Calculated properties

Formula & Space group & System & Functional & Total magnetic moment per atom [μB/atom] \\
\hline
tetragonal Bi2VSr & I4/mmm, #139 & (001) in-plane biaxial strain of -0.5% & DFT-PBEsol & 0.72 \\
trigonal Mn2Sb2Te5 & P-3m1, #164 & sheared by +4.5% between the [1-100] and [0001] axes & HSEsol & 1.11 \\
VSnTe4 & P2/m & - & PBE+D3(BJ) & 0.00 \\
cubic InMn3C & Pm-3m, #221 & FM & revPBE & 0.89 \\
orthorhombic NiPtFe2 & Pmm2, #25 & (010) in-plane biaxial strain of -1.5% & DFT (LDA) & 1.48 \\
Cr2Sb2Al2O9 & Pbam & - & DFT-r2SCAN & 0.00 \\
monoclinic MnCrCdO4 & C2/c, #15 & sheared by +3.6% between the [100] and [010] axes & DFT-PBEsol & 0.00 \\
tetragonal ScFeLa2O6 & P4/mmm, #123 & at the lattice parameters of La2FeAlO6 & DFT (LDA) & 0.16 \\
trigonal Mg2Co & P-3m1, #164 & - & DFT-PBE & 0.41 \\
orthorhombic Ni7Co2Fe3 & Amm2, #38 & - & DFT-PBEsol & 1.30 \\
FeNiB2 & Amm2 & -2% uniaxial strain along [010] & DFT-PBEsol & 0.18 \\
monoclinic FeMn2P2O8 & P21/c, #14 & - & PBE+U & 0.00 \\